According to transition-state theory on rev-vdW-DF2//r²SCAN+rVV10, HfCl4 adsorbed on a full inhibitor layer of butanethiol (bound by BuSH + OH* → C4H9S* + H2O; 4.1 per nm²), less one molecule per cell, on amorphous MoO3 with 4.1 OH per nm² (a model of molybdenum's native oxide) (1.46 nm² cell) (remark: not checked against measurements; one patch of a glass that a learned potential made; with estimated vibrations) has an Arrhenius E_des for intact molecular desorption at 250 °C of 1.11 eV, a log10(k_des/s⁻¹) for molecular desorption at 150 °C of 4.5, a log10(k_des/s⁻¹) for molecular desorption at 250 °C of 7.1 and a log10(k_des/s⁻¹) for molecular desorption at 350 °C of 8.8. At the transition-state theory on optB88-vdW//r²SCAN+rVV10 level, HfCl4 adsorbed on a full inhibitor layer of acetic acid (bound by AcOH → C2H3O2* + ½ H2; 6.8 per nm²), less one molecule per cell, on bare Co(0001) (1.47 nm² cell) (remark: not checked against measurements; the inhibitors move aside, over an unknown barrier; with estimated vibrations) shows an Arrhenius E_des for intact molecular desorption at 250 °C of 2.34 eV, a log10(k_des/s⁻¹) for molecular desorption at 150 °C of -10.3, a log10(k_des/s⁻¹) for molecular desorption at 250 °C of -5.0 and a log10(k_des/s⁻¹) for molecular desorption at 350 °C of -1.4.